gas-phase reaction BiMe2(NiPr2) → BiMe2 + NiPr2 by a collision-limit estimate on CCSD(T)//PBE0-D3(BJ) (remark: not checked against measurements) => upper limit of log10 k∞ (k∞ in s⁻¹) at 200 °C 0.1, upper limit of log10 k∞ (k∞ in s⁻¹) at 300 °C 3.5, upper limit of log10 k∞ (k∞ in s⁻¹) at 400 °C 5.9
gas-phase reaction Hf(OH) → Hf + OH by a collision-limit estimate on PBE0-D3(BJ) (remark: not checked against measurements; spin-orbit coupling is treated only roughly) => upper limit of log10 k∞ (k∞ in s⁻¹) at 200 °C -41.9, upper limit of log10 k∞ (k∞ in s⁻¹) at 300 °C -31.9, upper limit of log10 k∞ (k∞ in s⁻¹) at 400 °C -24.9
gas-phase reaction SiMe(OH)3 → Si(OH)3 + Me by a collision-limit estimate on r2SCAN-D4//PBE0-D3(BJ) (remark: not checked against measurements) => upper limit of log10 k∞ (k∞ in s⁻¹) at 200 °C -23.0, upper limit of log10 k∞ (k∞ in s⁻¹) at 300 °C -15.9, upper limit of log10 k∞ (k∞ in s⁻¹) at 400 °C -10.8
the gas-phase reaction Ta(iPr)F4 → TaF4 + iPr by a collision-limit estimate on PBE0-D3(BJ) (remark: not checked against measurements) => upper limit of log10 k∞ (k∞ in s⁻¹) at 200 °C -8.3, upper limit of log10 k∞ (k∞ in s⁻¹) at 300 °C -3.5, upper limit of log10 k∞ (k∞ in s⁻¹) at 400 °C -0.1